DFT results

Task: estimate the rev-vdW-DF2 result for the reaction cyclo[CH(O)CH2CH2CHCHCH]* → chd* + O* on Ru(10-15) (chd: 1,3-cyclohexadiene).
Answer: oxygen-carbon distance in the activated complex (bond being broken) 1.86 Å, TS imaginary mode frequency with a frozen slab (absolute value) 410 cm⁻¹, q_ads(TS), net Bader charge -0.80 e and ZPE correction to the forward barrier -0.06 eV

Q: What does rev-vdW-DF2 give for the reaction HCOO* → HCO* + O* on Mo(321)?
A: The oxygen-carbon distance in the activated complex (bond being broken) is 1.73 Å, the TS imaginary mode frequency with a frozen slab (absolute value) is 337 cm⁻¹, the q_ads(TS), net Bader charge is -1.53 e and the ZPE correction to the forward barrier is -0.09 eV.

Q: What does rev-vdW-DF2 give for O elimination from cyclo[CH(O)CHCHCHCHCH]* to give C6H6* and O* on the (111) facet of Rh?
A: The oxygen-carbon distance in the activated complex (bond being broken) is 1.85 Å, the TS imaginary mode frequency with a frozen slab (absolute value) is 424 cm⁻¹, the q_ads(TS), net Bader charge is -0.68 e and the ZPE correction to the forward barrier is -0.04 eV.

Q: What does rev-vdW-DF2 give for the surface reaction HCOO_ads → HCO_ads + O_ads on single-crystal Ir(211)?
A: The oxygen-carbon distance in the activated complex (bond being broken) is 1.88 Å, the TS imaginary mode frequency with a frozen slab (absolute value) is 289 cm⁻¹, the q_ads(TS), net Bader charge is -0.88 e and the ZPE correction to the forward barrier is -0.07 eV.